First-principles data

[transition-state theory on rev-vdW-DF2//r²SCAN+rVV10] pristine Mo(110), MoF6 adsorbed on a full inhibitor layer of acetylacetone (enol) (bound by Hacac → C5H7O2* + ½ H2; 3.3 per nm²), 1.54 nm² cell, gas at 10 Pa (remark: not checked against measurements; each molecule is taken to wait as the bound ion; the adsorbed precursor is ionized, so this holds only at about one per cell; with estimated vibrations): log10 of the equilibrium fractional coverage by the intact molecule, ignoring reactions (400 °C) = -1.9
[transition-state theory on r²SCAN+rVV10] amorphous SiO2 with 4.1 OH/nm², reaction Ru(tmm)(CO)3 → Ru(tmm)(CO)2* + CO (Ru(tmm)(CO)3 = tricarbonyl(trimethylenemethane)ruthenium) at a full inhibitor layer of phenol (bound by phenol + OH* → C6H5O* + H2O; 4.1 per nm²), less one molecule per cell,, 1.45 nm² cell, gas at 10 Pa (remark: not checked against measurements; from a constrained structure, not a true saddle; one patch of a glass that a learned potential made; the constraint may raise the top; the slab has a lower form; with estimated vibrations): log10 of the prefactor of the reaction from the adsorbed state in s⁻¹ (250 °C) = 11.9, log10 of the rate constant of the reaction from the adsorbed state in s⁻¹ (250 °C) = -14.4
[optB88-vdW//r²SCAN+rVV10] pristine (100) surface of TiN, MoO2Cl2 adsorbed on a full inhibitor layer of butanoic acid (bound by nPrCOOH → C4H7O2* + ½ H2; 5.6 per nm²), less one molecule per cell,, 1.78 nm² cell (remark: not checked against measurements; it binds more strongly between the inhibitors; the adsorbed precursor is ionized, so this holds only at about one per cell): molecular adsorption energy (negative if bound) = -0.82 eV
[transition-state theory on r²SCAN+rVV10] Si(100)-(2×1), with one H on each dimer atom, carrying the product of Si-H* + Mo(NMe2)4 → Si-Mo(NMe2)3* + HNMe2, reaction Mo(NMe2)3* + H2 → MoH(NMe2)2* + HNMe2, 1.18 nm² cell, gas at 10 Pa (remark: not checked against measurements; a lower path may exist; the precursor's own reaction is doubtful): log10 of the net rate per site in s⁻¹, ignoring competing reactions (150 °C) = -7.5, log10 of the net rate per site in s⁻¹, ignoring competing reactions (250 °C) = -5.5, log10 of the net rate per site in s⁻¹, ignoring competing reactions (350 °C) = -4.2, log10 of the net rate per site in s⁻¹, ignoring competing reactions (450 °C) = -3.2
[optB88-vdW//r²SCAN+rVV10] pristine Cu(111), reaction HfCpCl3 → Hf(C5H5)Cl2* + Cl* (HfCpCl3 = trichloro(cyclopentadienyl)hafnium) at a full inhibitor layer of acetic acid (bound by AcOH → C2H3O2* + ½ H2; 6.7 per nm²), less one molecule per cell,, 1.48 nm² cell (remark: not checked against measurements; the inhibitors move aside, over an unknown barrier; the top may be a constrained point on the way into the layer): transition-state energy (relative to the separated reactants) = -0.83 eV, shift of the transition-state energy by the inhibitor (inhibited less uninhibited surface, each at its best site) = -0.19 eV
[transition-state theory on rev-vdW-DF2//r²SCAN+rVV10] 4H-SiC(0001), with one OH on each top Si atom, reaction O-H* + Ru(PhEt)(Et-chd) → O-Ru(PhEt)(Et-chd·H)* (Ru(PhEt)(Et-chd) = (1-ethyl-1,4-cyclohexadiene)(ethylbenzene)ruthenium), 0.98 nm² cell, gas at 10 Pa (remark: this method missed its lab check on sticking probabilities; a lower path may exist; crowded by its periodic images; on the hexagonally stacked one of this polytype's two terraces): Arrhenius activation energy of the reaction from the adsorbed state (250 °C) = 1.90 eV, log10 of the rate constant of the reaction from the adsorbed state in s⁻¹ (250 °C) = -5.4, log10 of the reverse rate constant in s⁻¹ (250 °C) = 9.0, log10 of the forward rate per site in s⁻¹, ignoring the reverse reaction (250 °C) = -13.0
[r²SCAN+rVV10] bare cubic TaN(100), distorted, reaction HfCp(OMe)3 → C8H13HfO3* + H* (by C-H scission, with the H going to the surface's N; HfCp(OMe)3 = (cyclopentadienyl)trimethoxohafnium), 1.54 nm² cell (remark: this method missed its lab check on barriers; the ideal slab's distortion is peculiar to this cell): activation barrier (from the adsorbed state) = 1.29 eV
[transition-state theory on rev-vdW-DF2//r²SCAN+rVV10] fluorine-functionalized amorphous HfO2 at a coverage of 6.7 F/nm², reaction Ru(dmbd)(CO)3 → Ru(dmbd)(CO)2* + CO (Ru(dmbd)(CO)3 = tricarbonyl(2,3-dimethylbutadiene)ruthenium), 1.19 nm² cell, gas at 10 Pa (remark: this method missed its lab check on sticking probabilities; one patch of a glass that a learned potential made; the slab has a lower form): Arrhenius activation energy of the reaction from the adsorbed state (250 °C) = 1.31 eV, log10 of the rate constant of the reaction from the adsorbed state in s⁻¹ (250 °C) = 0.6, log10 of the reverse rate constant in s⁻¹ (250 °C) = 10.2, log10 of the reaction probability per collision (250 °C) = -10.6
[optB88-vdW//r²SCAN+rVV10] bare W(110), reaction Hf(MeCp)2Me(OMe) → C14H19HfO* + H* (by C-H scission; Hf(MeCp)2Me(OMe) = methoxo(methyl)bis(methylcyclopentadienyl)hafnium) at a full inhibitor layer of butanethiol (bound by BuSH → C4H9S* + ½ H2; 6.1 per nm²), less one molecule per cell,, 1.48 nm² cell (remark: not checked against measurements; the reference layer relaxed to a lower form): reaction energy (from the separated reactants to the adsorbed products) = 0.84 eV
[transition-state theory on optB88-vdW//r²SCAN+rVV10] pristine Ru(0001), reaction Hf(NMe2)4 → C8H23HfN4* + H* (by C-H scission; Hf(NMe2)4 = tetrakis(dimethylamido)hafnium) at a full inhibitor layer of butylsilane (bound by SiH3(nBu) → SiC4H10* + H2; 6.3 per nm²), less one molecule per cell,, 1.57 nm² cell, gas at 10 Pa (remark: not checked against measurements; a surface atom is drawn up, over an unknown barrier; from a constrained structure, not a true saddle; the final products' energy is unknown; the reference layer relaxed to a lower form; with estimated vibrations): log10 of the net rate per site in s⁻¹, ignoring competing reactions (150 °C) = -64.0, log10 of the net rate per site in s⁻¹, ignoring competing reactions (250 °C) = -53.0, log10 of the net rate per site in s⁻¹, ignoring competing reactions (350 °C) = -45.6
[transition-state theory on r²SCAN+rVV10] amorphous Ta2O5 with 4.7 OH per nm², reaction O-H* + Ru(cymene)(chd) → O-Ru(cymene)(chd·H)* (Ru(cymene)(chd) = (1,3-cyclohexadiene)(p-cymene)ruthenium), 1.27 nm² cell, gas at 10 Pa (remark: this method missed its lab check on sticking probabilities; a lower path may exist; one patch of a glass that a learned potential made; other bonds change too; the slab has a lower form): log10 of the reverse rate constant in s⁻¹ (250 °C) = 9.0
[rev-vdW-DF2//r²SCAN+rVV10] fluorine-functionalized amorphous Al2O3 at a coverage of 7.2 F/nm², reaction F* + MoCl5 → Cl* + MoFCl4 at a full inhibitor layer of aniline (bound by aniline → aniline*; 0.9 per nm²), 1.11 nm² cell (remark: not checked against measurements; from a constrained structure, not a true saddle; one patch of a glass that a learned potential made; the products lie above the transition state; the slab has a lower form): transition-state energy (relative to the separated reactants) = -0.18 eV, shift of the transition-state energy by the inhibitor (inhibited less uninhibited surface, each at its best site) = 0.17 eV